* Fe₂PtNi (space group P2/m): GGA-PBEsol DOS near E_F (about ±0.2 eV) 0.897 states/eV per atom, DOS spin polarization near E_F -57.18 %, largest local spin magnetic moment μ_spin 2.805 μ_B
* Nb2C (space group P-3m1): LDA (VWN) DOS near E_F (about ±0.2 eV) 0.490 states/eV per atom
* Hf₂TiSe₄Te₂ (space group P3m1): rev-vdW-DF2 DOS near E_F (about ±0.2 eV) 0.349 states/eV per atom
* AlAs (space group R3̄m), in the unit cell of AlSb: GGA-PBEsol DOS near E_F (about ±0.2 eV) 0.558 states/eV per atom, Fermi velocity averaged over the Fermi surface 10.74 10⁵ m/s
* ScBiFe₂O₆ (space group P4/mmm): GGA-PBEsol DOS near E_F (about ±0.2 eV) 0.564 states/eV per atom, DOS spin polarization near E_F -72.75 %, largest local spin magnetic moment μ_spin 2.286 μ_B
* rock-salt ZrN (space group Fm-3m), +2.4% biaxial strain in the (001) plane, other dimensions held: GGA-PBEsol DOS near E_F (about ±0.2 eV) 0.344 states/eV per atom, Fermi velocity averaged over the Fermi surface 9.819 10⁵ m/s, strain energy 26.72 meV/atom, average in-plane stress (tensile positive) 14.33 GPa
* HfZrSe2Te2 (space group P2/m): LDA DOS near E_F (about ±0.2 eV) 0.153 states/eV per atom
* WP2 (space group C2/m), +3% uniaxial strain along [010]: GGA-PBEsol DOS near E_F (about ±0.2 eV) 0.316 states/eV per atom, strain energy 11.03 meV/atom, axial stress under uniaxial loading (tensile positive) 7.875 GPa
* rock-salt GaAs (space group Fm-3m): r²SCAN DOS near E_F (about ±0.2 eV) 0.532 states/eV per atom, Fermi velocity averaged over the Fermi surface 9.313 10⁵ m/s
* TiWN₂ (space group P6̄m2), -1% isotropic strain within the (0001) plane: rev-vdW-DF2 (remark: doubtful: the average over energy may be far from the value at the Fermi level itself, and can even change the other way) DOS near E_F (about ±0.2 eV) 0.432 states/eV per atom
* InTe (space group C2/m), at 1.5 GPa: LDA DOS near E_F (about ±0.2 eV) 0.319 states/eV per atom, Fermi velocity averaged over the Fermi surface 6.211 10⁵ m/s
* MnFeCo (space group I4mm): r²SCAN DOS near E_F (about ±0.2 eV) 0.732 states/eV per atom, Fermi velocity averaged over the Fermi surface 3.634 10⁵ m/s, DOS spin polarization near E_F -42.78 %, largest local spin magnetic moment μ_spin 3.135 μ_B
* Cr₃Si (space group Fm3̄m), +1% isotropic strain within the (110) plane: MS2 (remark: doubtful) DOS near E_F (about ±0.2 eV) 0.410 states/eV per atom, Fermi velocity averaged over the Fermi surface 3.205 10⁵ m/s, DOS spin polarization near E_F -95.29 %, largest local spin magnetic moment μ_spin 1.670 μ_B, strain energy 2.886 meV/atom, average in-plane stress (tensile positive) 4.150 GPa
* CuNi (space group P6̄m2), under 2.5 GPa pressure: GGA-PBE (remark: doubtful) DOS near E_F (about ±0.2 eV) 0.859 states/eV per atom, DOS spin polarization near E_F -20.43 %, largest local spin magnetic moment μ_spin 0.164 μ_B
* LiMgAgSn (space group F4̄3m): GGA-PBEsol DOS near E_F (about ±0.2 eV) 0.190 states/eV per atom, Fermi velocity averaged over the Fermi surface 8.924 10⁵ m/s, Hill-averaged shear modulus G_H 19.54 GPa, Young's modulus (Voigt–Reuss–Hill average) 52.81 GPa, elastic stiffness coefficient c11 64.67 GPa, elastic stiffness coefficient c12 56.28 GPa
* HfZrCN (space group R3m): revPBE DOS near E_F (about ±0.2 eV) 0.246 states/eV per atom
* RuSi₂ (space group Fm3̄m), in the unit cell of NiSi₂: PBE+SOC DOS near E_F (about ±0.2 eV) 0.609 states/eV per atom, Fermi velocity averaged over the Fermi surface 6.331 10⁵ m/s
* TiHf₂NbC₄ (space group C2/m): GGA-PBEsol DOS near E_F (about ±0.2 eV) 0.235 states/eV per atom
* PdAuSn8 (space group C222), +1% biaxial strain in the (001) plane: GGA-PBEsol DOS near E_F (about ±0.2 eV) 0.438 states/eV per atom
* CsHg4As3 (space group P4/mmm): RPBE DOS near E_F (about ±0.2 eV) 0.313 states/eV per atom
* HfW₂VN₂ (space group P4mm), under 4 GPa pressure: GGA-PBE DOS near E_F (about ±0.2 eV) 0.402 states/eV per atom
* ordered W₀.₅Mo₀.₅Co₃ (space group P6̄m2), +1% biaxial strain parallel to (0001), zero out-of-plane strain: RPBE DOS near E_F (about ±0.2 eV) 0.721 states/eV per atom, DOS spin polarization near E_F -11.09 %, largest local spin magnetic moment μ_spin 0.331 μ_B
* CdSiSeTe₂, two-dimensional structure, +1% in-plane uniaxial strain perpendicular to the shortest lattice vector: GGA-PBE (remark: doubtful) DOS near E_F (about ±0.2 eV) 0.369 states/eV per atom
* Cs₂BaZrS₄ (space group P3̄m1): RPBE DOS near E_F (about ±0.2 eV) 1.050 states/eV per atom